DFT results

compound & system & theory & remark & result \\
\hline
α-quartz SiO2(0001) with 9.7 geminal silanols per nm², after adding 5.6 HCl per nm² & one impact of a neutral 25 eV Ar atom, incident along the normal, on a line that passes 1.41 Å from Cl 2.6 Å above the top and 1.92 Å from H 2.7 Å above the top, slab at 0 K, depths below the host's highest atom, negative above it & r²SCAN molecular dynamics & the total energy wasn't well conserved; one trajectory, not a mean & total kinetic energy of the slab atoms after 1.2 fs 0.00 eV; total kinetic energy of the slab atoms after 7.1 fs 0.00 eV; total kinetic energy of the slab atoms after 13 fs 0.01 eV; total kinetic energy of the slab atoms after 19 fs 0.34 eV; total kinetic energy of the slab atoms after 24.1 fs 2.10 eV; total kinetic energy of the slab atoms after 26.7 fs 3.78 eV \\
clean W(110) dosed with 14.2 F atoms per nm² & one impact of a neutral 25 eV Ar atom, incident along the normal, aimed at a point 0.1 Å from the middle of the widest gap between the top atoms, on a line that passes 1.92 Å from F 1.6 Å above the top and 1.74 Å from F 1.2 Å above the top, slab at 0 K, depths below the host's highest atom, negative above it & r²SCAN molecular dynamics & one trajectory, not a mean & total kinetic energy of the slab atoms after 40.9 fs 8.81 eV; total kinetic energy of the slab atoms after 51.5 fs 9.00 eV; total kinetic energy of the slab atoms after 61.9 fs 8.12 eV; total kinetic energy of the slab atoms after 71.9 fs 6.76 eV; total kinetic energy of the slab atoms after 81.7 fs 7.03 eV; total kinetic energy of the slab atoms after 91.6 fs 6.73 eV \\
rearranged form of bare β-Si3N4(0001) & one impact of a neutral 50 eV Ar atom, incident along the normal, on a line that passes 0.67 Å from N 0.5 Å below the top and 1.64 Å from Si 0.9 Å below the top, slab at 0 K, depths below the host's highest atom, negative above it & r²SCAN molecular dynamics & one trajectory, not a mean & total kinetic energy of the slab atoms after 31.3 fs 12.89 eV; total kinetic energy of the slab atoms after 58.4 fs 14.95 eV; total kinetic energy of the slab atoms after 127.4 fs 13.49 eV; total kinetic energy of the slab atoms after 168.5 fs 10.11 eV; total kinetic energy of the slab atoms after 207.4 fs 9.03 eV; total kinetic energy of the slab atoms after 248 fs 8.08 eV \\
bare MgO(100) & one impact of a neutral 50 eV Ar atom, incident along the normal, on a line that passes 0.62 Å from O at the top and 1.48 Å from Mg at the top, slab at 0 K, depths below the host's highest atom, negative above it & r²SCAN molecular dynamics & one trajectory, not a mean & total kinetic energy of the slab atoms after 24.6 fs 16.58 eV; total kinetic energy of the slab atoms after 33.9 fs 20.18 eV; total kinetic energy of the slab atoms after 88.4 fs 14.80 eV; total kinetic energy of the slab atoms after 148.2 fs 15.03 eV; total kinetic energy of the slab atoms after 192.1 fs 13.89 eV; total kinetic energy of the slab atoms after 264.1 fs 11.54 eV \\
clean Si0.5Ge0.5(100) with the p(2×2) buckled-dimer reconstruction & one impact of a neutral 35 eV Ar atom, normal incidence, aim offset 0.1 Å from the highest Si atom, miss distances 0.10 Å from Si at 0.9 Å depth and 1.97 Å from Ge at 3.1 Å depth, slab 0 K, depth below the host's highest atom, negative above & r²SCAN molecular dynamics & one trajectory, not a mean & total kinetic energy of the slab atoms after 38.6 fs 22.47 eV; total kinetic energy of the slab atoms after 62.6 fs 22.12 eV; total kinetic energy of the slab atoms after 111.4 fs 11.25 eV; total kinetic energy of the slab atoms after 156.4 fs 6.95 eV; total kinetic energy of the slab atoms after 204.4 fs 8.03 eV; total kinetic energy of the slab atoms after 246.4 fs 7.89 eV \\
Cl-passivated 2×1 Si(100) surface with each dimer atom capped by a single Cl & one impact of a neutral 25 eV Kr atom, normal incidence at 0 K, aimed 0.1 Å off the highest Si, the path missing an Cl 1.9 Å above the top by 0.75 Å and a top-level Si by 0.10 Å, z measured downward from the host's highest atom, negative above it & r²SCAN molecular dynamics & one trajectory, not a mean & total kinetic energy of the slab atoms after 491.4 fs 3.95 eV; total kinetic energy of the slab atoms after 617.4 fs 4.87 eV \\
bare Mo(110) & one impact of a neutral 50 eV Ar atom, incident at 75° from the normal, on a line that passes 1.79 Å from Mo at the top and 1.24 Å from Mo at the top, slab at 0 K, depths below the host's highest atom, negative above it & r²SCAN molecular dynamics & one trajectory, not a mean & total kinetic energy of the slab atoms after 25.9 fs 0.00 eV; total kinetic energy of the slab atoms after 30.1 fs 0.00 eV; total kinetic energy of the slab atoms after 61.4 fs 0.16 eV; total kinetic energy of the slab atoms after 94 fs 0.58 eV; total kinetic energy of the slab atoms after 128 fs 0.31 eV; total kinetic energy of the slab atoms after 161.9 fs 0.36 eV \\
Cl-passivated 2×1 Ge(100) surface with each dimer atom capped by a single Cl & one impact of a neutral 50 eV Ar atom, normal incidence, aimed at a point 0.1 Å from the middle of the widest gap between the top atoms, trajectory passing 0.09 Å from a Ge atom 2.6 Å below the top and 1.91 Å from a Ge atom 4.0 Å below the top, slab at 0 K, depth measured down from the host's highest atom, negative above it & r²SCAN molecular dynamics & one trajectory, not a mean & total kinetic energy of the slab atoms after 26.1 fs 0.10 eV; total kinetic energy of the slab atoms after 30.3 fs 0.11 eV; total kinetic energy of the slab atoms after 41.2 fs 12.05 eV; total kinetic energy of the slab atoms after 88.9 fs 19.66 eV; total kinetic energy of the slab atoms after 131 fs 29.78 eV; total kinetic energy of the slab atoms after 174.7 fs 3.62 eV \\